Relaxed structures from a DFT study of Ga on Si's site near the interface of Si3N4 on the polar faces of GaN

They can include metastable forms and reference structures, such as a clean host or a free molecule. Learned potentials proposed many of the starting structures, and made any amorphous part.

A periodic cell (Ga151H42N292Si99, charge -1), relaxed in HSE06:
584
Lattice="11.0371 11.4701 0 -11.9201 11.4701 0 -0.2932 -0.2245 23.9293" pbc="T T T"
H -4.247 10.304 0.028
H 7.272 10.302 0.03
N -1.755 12.701 0.447
N 0.024 6.639 0.546
N 9.706 12.702 0.455
N -0.41 18.1 0.537
N -2.296 4.405 0.684
N -2.731 15.876 0.687
N 2.166 8.855 0.84
N -0.941 9.638 0.794
N -7.17 11.087 0.776
N 4.3 11.086 0.778
N -4.916 13.436 0.828
N 6.551 13.434 0.825
N 3.398 14.184 0.837
N 0.323 15.036 0.836
N 5.692 16.45 0.76
N -5.78 16.452 0.768
N 1.725 20.33 0.839
N -1.382 21.109 0.793
N 0.754 3.583 0.851
N 3.058 5.773 0.897
N -3.174 7.359 0.934
N -6.213 8.079 0.901
N 5.267 8.077 0.904
N -10.235 11.907 0.877
N 1.245 11.902 0.866
N -8.052 14.181 0.855
N 2.615 17.247 0.888
N -3.612 18.829 0.931
N -4.062 10.403 1.014
N 7.419 10.4 1.022
Ga 8.303 13.967 1.249
Ga 0.399 1.693 1.346
Ga -2.25 10.973 1.318
Ga 9.232 10.979 1.325
Ga -3.174 13.97 1.254
Ga -1.783 19.313 1.348
Ga -0.532 4.88 1.416
Ga 4.758 6.257 1.416
Ga 1.778 7.025 1.366
Ga -1.345 7.841 1.354
Ga 0.84 10.18 1.395
Ga -5.393 11.741 1.448
Ga 6.087 11.737 1.449
Ga -8.538 12.376 1.448
Ga -0.037 13.151 1.361
Ga -6.222 14.644 1.413
Ga 5.25 14.644 1.408
Ga -0.965 16.348 1.413
Ga 4.315 17.732 1.413
Ga 1.34 18.503 1.363
Ga 0.399 21.657 1.396
Ga 2.586 4.07 1.459
Ga -3.63 5.56 1.454
Ga -7.561 9.342 1.493
Ga 3.917 9.335 1.495
Ga 2.936 12.371 1.454
Ga 2.142 15.552 1.465
Ga -4.07 17.033 1.458
Ga -4.479 8.616 1.562
Ga 7 8.613 1.565
N 0.352 1.745 3.338
N -0.516 4.837 3.343
N -1.374 7.849 3.318
N -2.259 10.94 3.302
N 9.22 10.938 3.308
N -0.086 13.213 3.341
N -3.118 13.977 3.276
N 8.354 13.977 3.275
N -0.95 16.304 3.337
N -1.813 19.317 3.314
N 2.571 3.999 3.411
N -3.604 5.55 3.379
N 4.819 6.317 3.391
N 1.69 7.09 3.356
N -7.569 9.364 3.415
N 3.91 9.364 3.416
N 0.814 10.123 3.369
N -5.387 11.666 3.406
N 6.091 11.664 3.405
N -8.442 12.417 3.408
N 3.035 12.418 3.407
N -6.26 14.733 3.379
N 5.211 14.732 3.371
N 2.129 15.47 3.409
N -4.041 17.021 3.381
N 4.375 17.787 3.387
N 1.25 18.561 3.353
N 0.372 21.592 3.371
N -4.476 8.613 3.468
N 7.004 8.612 3.47
Ga 0.802 3.511 3.993
Ga -2.268 4.269 3.982
Ga 3.025 5.804 3.974
Ga -0.053 6.602 4.018
Ga -3.128 7.334 4.017
Ga 2.122 8.86 4.023
Ga -0.95 9.647 3.978
Ga -4.024 10.428 4.008
Ga 7.457 10.428 4.01
Ga -10.239 11.926 3.977
Ga 1.242 11.922 3.984
Ga -1.828 12.707 3.994
Ga 9.651 12.71 3.992
Ga -4.905 13.466 3.955
Ga 6.572 13.466 3.954
Ga -8.017 14.204 4.025
Ga 3.46 14.204 4.028
Ga 0.361 14.981 3.997
Ga -2.706 15.739 3.982
Ga -5.814 16.5 4.022
Ga 5.662 16.501 4.02
Ga 2.583 17.277 3.976
Ga -0.492 18.073 4.016
Ga -3.566 18.805 4.018
Ga 1.681 20.333 4.022
Ga -1.39 21.118 3.979
Ga -6.25 8.084 4.058
Ga 5.23 8.082 4.06
Ga -7.135 11.158 4.057
Ga 4.344 11.156 4.057
N -2.265 4.275 5.936
N 3.022 5.805 5.945
N -0.951 9.647 5.939
N -4.911 13.456 5.932
N 6.566 13.456 5.93
N -2.703 15.745 5.935
N 2.581 17.275 5.946
N -1.392 21.116 5.941
N -1.386 1.223 5.959
N 0.808 3.511 5.954
N -0.067 6.583 5.966
N -3.136 7.343 5.96
N -6.252 8.094 5.994
N 5.228 8.095 5.995
N -9.348 8.874 5.972
N 2.131 8.874 5.972
N -4.024 10.413 5.962
N 7.454 10.414 5.963
N -7.135 11.158 6.002
N 4.343 11.158 6.002
N -10.233 11.927 5.959
N 1.247 11.927 5.96
N -1.826 12.692 5.959
N -8.017 14.212 5.979
N 3.461 14.212 5.98
N 0.368 14.981 5.954
N -5.803 16.503 5.965
N 5.674 16.502 5.963
N -0.507 18.052 5.964
N -3.575 18.814 5.961
Ga 0.381 1.732 6.62
Ga -2.716 2.492 6.585
Ga 2.577 4.023 6.595
Ga -0.499 4.787 6.59
Ga -3.594 5.552 6.565
Ga 4.783 6.298 6.598
Ga 1.713 7.083 6.592
Ga -1.376 7.877 6.602
Ga -4.475 8.624 6.577
Ga 7.005 8.624 6.578
Ga -7.584 9.37 6.613
Ga 3.895 9.37 6.612
Ga -10.669 10.152 6.618
Ga 0.809 10.15 6.618
Ga -2.263 10.91 6.611
Ga 9.216 10.912 6.611
Ga -5.36 11.678 6.598
Ga 6.119 11.679 6.599
Ga -8.475 12.435 6.619
Ga 3.005 12.434 6.62
Ga -0.061 13.201 6.621
Ga -3.157 13.962 6.585
Ga -6.246 14.712 6.589
Ga 5.233 14.713 6.59
Ga 2.136 15.494 6.597
Ga -0.94 16.259 6.591
Ga -4.035 17.023 6.565
Ga 4.342 17.769 6.599
Ga 1.272 18.555 6.593
Ga -1.816 19.348 6.603
N -2.72 2.496 8.539
N -0.487 4.79 8.543
N -3.599 5.564 8.503
N -6.691 6.287 8.547
N 4.788 6.287 8.546
N 1.716 7.087 8.535
N -4.483 8.626 8.523
N 6.997 8.627 8.523
N -3.161 13.967 8.538
N -6.253 14.706 8.542
N 5.226 14.706 8.543
N -0.928 16.261 8.543
N -4.039 17.035 8.502
N 1.276 18.558 8.537
N 0.389 1.728 8.595
N 2.577 4.018 8.555
N -1.371 7.903 8.552
N -7.587 9.355 8.553
N 3.892 9.356 8.552
N -10.663 10.147 8.591
N 0.815 10.147 8.59
N -2.265 10.908 8.573
N 9.215 10.908 8.573
N -5.372 11.664 8.561
N 6.107 11.664 8.562
N -8.474 12.435 8.576
N 3.005 12.435 8.576
N -0.053 13.198 8.595
N 2.136 15.489 8.557
N -1.811 19.374 8.553
Ga -2.273 4.299 9.129
Ga -0.054 6.599 9.138
Ga -3.145 7.353 9.122
Ga -6.246 8.081 9.142
Ga 5.234 8.081 9.139
Ga -2.715 15.77 9.128
Ga -0.495 18.07 9.14
Ga -3.585 18.824 9.121
Ga -1.391 1.228 9.195
Ga 0.834 3.514 9.239
Ga -5.351 5.016 9.158
Ga 3.013 5.799 9.197
Ga -9.346 8.859 9.223
Ga 2.133 8.857 9.219
Ga -4.037 10.396 9.19
Ga 7.444 10.397 9.191
Ga -7.16 11.14 9.177
Ga 4.32 11.14 9.177
Ga -1.834 12.697 9.193
Ga -4.928 13.448 9.187
Ga 6.552 13.449 9.188
Ga -8.023 14.22 9.213
Ga 3.456 14.22 9.214
Ga 0.393 14.984 9.239
Ga -5.792 16.485 9.155
Ga 2.572 17.27 9.2
Ga -0.934 9.678 9.284
Ga -10.214 11.911 9.28
Ga 1.265 11.91 9.278
Ga -1.373 21.149 9.286
N -3.135 7.374 11.036
N -3.575 18.844 11.036
N -1.414 1.241 11.135
N -2.278 4.337 11.053
N -5.336 4.981 11.109
N 3.005 5.802 11.142
N -0.06 6.632 11.058
N -6.234 8.042 11.078
N 5.247 8.044 11.075
N -7.199 11.088 11.113
N 4.282 11.089 11.113
N -1.857 12.71 11.133
N -2.72 15.808 11.051
N -5.777 16.45 11.105
N 2.564 17.272 11.146
N -0.501 18.103 11.059
N 0.83 3.528 11.235
N -9.334 8.832 11.181
N 2.145 8.831 11.176
N -4.051 10.391 11.16
N 7.432 10.393 11.161
N -4.927 13.429 11.154
N 6.553 13.431 11.156
N -8.024 14.225 11.168
N 3.455 14.225 11.169
N 0.388 14.997 11.234
N -0.926 9.739 11.317
N -10.204 11.893 11.259
N 1.275 11.894 11.256
N -1.366 21.21 11.32
Ga -2.703 2.562 11.7
Ga -0.516 4.865 11.655
Ga -3.606 5.619 11.717
Ga -6.68 6.247 11.709
Ga 4.798 6.247 11.702
Ga -1.388 7.892 11.734
Ga -4.481 8.582 11.705
Ga 6.999 8.583 11.704
Ga 3.931 9.277 11.746
Ga -5.445 11.626 11.72
Ga 6.037 11.626 11.719
Ga -3.147 14.032 11.696
Ga -0.959 16.335 11.652
Ga -4.049 17.09 11.715
Ga -1.829 19.364 11.734
Ga 0.355 1.711 11.847
Ga 1.674 7.05 11.816
Ga -7.548 9.278 11.751
Ga -0.088 13.18 11.842
Ga -6.254 14.683 11.774
Ga 5.225 14.684 11.775
Ga 1.233 18.521 11.819
Ga 2.606 4.052 11.924
Ga -2.353 10.999 11.865
Ga 9.13 11 11.869
Ga -8.432 12.43 11.86
Ga 3.047 12.429 11.858
Ga 2.164 15.521 11.922
Ga -10.549 10.104 12.017
Ga 0.928 10.102 12.005
H 0.22 1.518 13.39
H -8.19 12.578 13.442
H 3.289 12.575 13.439
H -0.227 12.987 13.385
N -2.973 14.417 13.546
N -2.529 2.946 13.551
N -0.679 5.193 13.587
N -3.392 5.766 13.63
N -6.464 6.088 13.604
N 5.018 6.091 13.593
N -1.486 7.808 13.629
N -4.499 8.266 13.592
N 6.982 8.269 13.591
N -5.816 11.48 13.553
N 5.676 11.485 13.553
N -1.123 16.663 13.584
N -3.835 17.237 13.629
N -1.928 19.278 13.63
N 1.396 7.13 13.737
N -7.424 8.67 13.743
N 4.055 8.672 13.735
N 0.953 18.6 13.74
N 2.951 4.279 13.799
N 2.507 15.742 13.799
N -2.896 11.464 13.935
N 8.594 11.467 13.944
N -6.343 14.593 13.865
N 5.137 14.594 13.872
H -0.014 4.53 14.014
N -9.917 9.814 13.97
N 1.563 9.812 13.954
H -0.457 16 14.008
Si -2.319 4.567 14.079
H -7.215 9.602 14.129
H 4.263 9.604 14.123
H -5.373 14.844 14.085
H 6.106 14.851 14.089
Si -2.764 16.037 14.076
Si -3.081 7.407 14.15
Si -5.987 7.597 14.196
Si 5.492 7.599 14.187
Si -3.523 18.878 14.151
Si -0.221 6.83 14.267
Si -0.664 18.3 14.266
Si -7.364 16.11 14.355
Si 4.109 16.107 14.361
H 0.468 2.651 14.482
Si 2.38 8.336 14.479
H -2.158 10.971 14.486
H 9.333 10.975 14.497
H 0.013 14.122 14.46
Si 1.937 19.806 14.487
Si -4.521 11.178 14.623
Si 6.97 11.18 14.626
Si -6.315 12.803 14.593
Si 5.179 12.806 14.59
Si -3.079 13.183 14.71
Si 8.412 13.187 14.722
N 0.563 3.406 15.161
N 0.113 14.865 15.154
Si 2.186 3.914 15.278
Si -10.58 10.599 15.272
Si 0.896 10.595 15.25
N -4.657 12.842 15.284
N 6.83 12.843 15.292
Si 1.735 15.375 15.271
N -10.398 12.275 15.524
N 1.085 12.271 15.505
N -2.269 4.32 15.743
N -0.804 10.647 15.673
N -2.713 15.788 15.741
N -1.243 22.114 15.694
N -8.54 14.217 15.844
N 2.927 14.207 15.844
N -1.362 1.839 15.912
N -5.786 7.641 15.904
N 5.687 7.648 15.894
N -3.012 7.853 15.853
N -4.893 10.169 15.923
N 6.592 10.17 15.925
N -7.261 11.936 15.908
N 4.223 11.936 15.898
N -1.814 13.302 15.9
N -3.456 19.317 15.857
N -0.387 6.784 16.014
N -0.836 18.243 16.011
N -7.2 16.301 16.077
N 4.259 16.293 16.09
Si -0.855 3.463 16.179
N -8.673 8.032 16.171
N 2.805 8.045 16.165
Si -1.306 14.924 16.169
Si -0.097 0.798 16.316
Si -0.536 12.273 16.279
Si 2.585 12.645 16.276
Si -8.9 12.661 16.296
H -2.433 5.103 16.36
N 1.961 5.256 16.412
Si -4.443 8.584 16.438
Si 7.032 8.579 16.435
H -2.876 16.573 16.356
N 1.505 16.716 16.403
Si -1.675 7.578 16.895
Si -7.101 7.922 16.902
Si 4.377 7.933 16.897
N -10.188 10.02 16.907
N 1.286 10.024 16.886
Si -6.207 10.864 16.922
Si 5.274 10.864 16.915
Si -2.116 19.044 16.899
Si -7.365 14.81 16.983
Si 4.09 14.802 16.984
H -5.486 13.509 17.069
H 5.972 13.514 17.071
Si 3.468 5.398 17.199
Si 0.5 5.75 17.163
Si 3 16.856 17.205
Si 0.046 17.208 17.153
Si -0.364 10.196 17.294
Si -0.803 21.662 17.318
N -7.233 9.57 17.521
N 4.241 9.582 17.514
N -0.414 4.23 17.613
Si -8.967 9.15 17.605
Si 2.51 9.166 17.593
N -0.854 15.672 17.611
N -6.212 13.82 17.716
N 5.241 13.814 17.719
H -5.111 17.506 17.834
H -4.672 6.048 17.851
N -1.179 8.914 17.93
N 2.154 12.82 17.922
N -9.326 12.874 17.925
N -1.611 20.364 17.938
N -0.169 0.298 18.024
N -0.583 11.784 17.998
N -2.086 6.436 18.087
N 4.076 6.708 18.095
N 7.058 8.75 18.147
N -4.394 8.763 18.15
N -2.522 17.888 18.085
N 3.625 18.157 18.099
N 3.554 4.026 18.202
N -5.074 11.583 18.17
N 6.394 11.579 18.172
N 3.056 15.464 18.201
H 1.609 12.078 18.333
H -9.721 12.103 18.448
N 0.601 6.753 18.591
N 0.156 18.194 18.585
H -3.206 13.611 18.727
H 8.307 13.634 18.659
Si -3.548 5.982 18.801
Si -3.995 17.455 18.793
Si 7.351 10.339 18.873
Si -4.115 10.355 18.878
Si 2.236 14.19 18.941
Si -9.233 14.251 18.942
Si -1.864 15.354 19.049
N -1.82 2.209 19.106
Si -1.397 3.888 19.062
N -2.272 13.674 19.116
Si -6.015 12.744 19.162
Si 5.457 12.735 19.154
N -3.122 4.416 19.332
N -9.346 8.793 19.327
N 2.107 8.861 19.323
N -3.565 15.894 19.342
Si -0.919 6.52 19.374
Si 9.881 12.131 19.449
Si -1.555 12.153 19.415
Si -1.358 17.97 19.376
N 8.95 10.634 19.476
N -2.502 10.675 19.489
Si -1.377 9.3 19.63
Si -1.811 20.752 19.641
Si -4.968 8.113 19.716
Si 6.488 8.113 19.718
Si 4.269 6.276 19.825
Si 3.842 17.737 19.821
N 1.325 3.166 19.88
Si 1.601 7.284 19.94
Si 1.165 18.705 19.928
N -6.893 11.395 19.982
N 4.532 11.393 19.956
N 0.862 14.492 19.965
N -0.573 5.004 20.091
N -8.088 13.751 20.108
N 3.378 13.755 20.123
N -0.991 16.434 20.077
N -6.494 16.37 20.192
N 4.989 16.363 20.176
N -4.431 18.321 20.242
N 2.574 5.904 20.283
N -3.975 6.849 20.252
N -1.591 7.783 20.313
N -6.571 7.909 20.266
N 4.885 7.92 20.272
N -4.823 9.736 20.32
N 6.621 9.742 20.315
N 2.126 17.306 20.265
N -2.035 19.225 20.316
Si -4.359 4.032 20.435
N -9.699 11.68 20.373
N -5.508 13.949 20.367
N 5.958 13.939 20.36
Si -4.814 15.52 20.441
N 1.697 11.792 20.5
Si 1.128 4.69 20.605
N -0.032 9.899 20.57
Si -9.731 10.013 20.561
Si 1.712 10.068 20.567
Si 0.685 16.117 20.61
N -0.458 21.321 20.584
Si -6.682 9.726 20.814
Si 4.77 9.724 20.801
Si -8.146 12.183 20.777
Si 3.331 12.194 20.802
Si -7.019 14.82 20.768
Si 4.462 14.825 20.756
Ga 1.104 1.57 21.029
H -0.39 10.708 21.09
N -0.928 12.405 21.136
Si 0.69 13.069 21.051
H -0.819 22.15 21.085
N -0.639 0.819 21.151
Si -2.785 7.369 21.472
H 0.133 8.237 21.496
Si -3.239 18.832 21.466
N 0.252 18.812 21.536
H -0.282 19.68 21.48
N 0.684 7.383 21.552
N -8.312 9.82 21.689
N 3.124 9.884 21.665
Si -4.209 10.084 21.919
Si 7.239 10.078 21.917
N -4.106 4.287 22.172
N -3.541 11.744 22.151
N 7.863 11.73 22.206
N -4.548 15.772 22.178
N 0.761 4.854 22.32
N -3.27 8.737 22.332
N 8.177 8.723 22.321
N 0.332 16.291 22.321
N -1.943 6.031 22.372
N -5.929 10.14 22.412
N 5.508 10.117 22.404
N -7.372 15.081 22.429
N 4.084 15.092 22.415
N -2.375 17.49 22.363
Si -1.708 1.231 22.49
N -1.343 3.021 22.53
H -4.35 12.29 22.462
N -7.865 12.386 22.465
N 3.63 12.398 22.478
Si -2.11 12.724 22.504
N 1.236 13.767 22.538
N -1.796 14.496 22.529
N 1.739 2.379 22.616
H -5.981 6.106 22.561
H 5.496 6.111 22.574
Si -0.178 6.245 22.642
H 7.065 12.245 22.585
Si -0.61 17.698 22.635
Si -2.493 4.38 22.832
Si -2.947 15.862 22.839
Si -7.425 10.814 22.946
Si -6.126 16.181 22.943
Si 5.356 16.18 22.936
Si 0.417 3.363 23.046
Si 4.042 10.814 22.954
Si 2.989 13.869 23.044
Si -0.061 14.816 23.043
Si -8.495 13.869 23.053
H 1.926 8.631 23.749
H -1.308 9.394 23.705
H 1.493 20.114 23.749
H -1.74 20.877 23.703
H -6.466 7.914 23.813
H 5.016 7.909 23.816
H -3.512 7.292 23.854
H -3.958 18.768 23.852
